formula, space group, case, functional, remark, result
Ti2AlN, P6_3/mmc, "interstitial H (H(i)), another low-energy site, H with 3 Al and 2 Ti neighbors, 1.72 Å from the nearest ideal Al lattice position", r2SCAN, -, shortest H-Al distance 1.93 Å; shortest H-Ti distance 2.16 Å
Al, Fm-3m, "interstitial H paired with Ti substituting for Al, cell with 108 lattice sites, defect–defect distance 3.42 Å, 2 bridging host atoms, H 4-fold coordinated to Al", r2SCAN, -, shortest H-Al distance 1.80 Å
θ-CuAl2(110)/H (8.2 nm⁻²)/θ-CuAl2(110) junction with Al termination below and Al2 termination above, -, "stack order bottom → top, close-packed rows ∥", r2SCAN, an idealized interface, shortest H-Al distance 1.63 Å; shortest H-Cu distance 3.16 Å
Mo3Al, Pm-3n, "H migration by the interstitial mechanism, at the highest saddle for diffusion in three dimensions, H next to 1 Al and 3 Mo", r2SCAN, -, shortest H-Al distance 1.74 Å; shortest H-Mo distance 1.75 Å; distance of H from the nearest ideal Al site 1.62 Å; length of H's hop 1.22 Å